formula, system, method, remark, magnetic moment [μB per atom]
L21 MnFe₂Ge, "(110) facet, 7.9 Å thick", PBEsol, doubtful, 0.4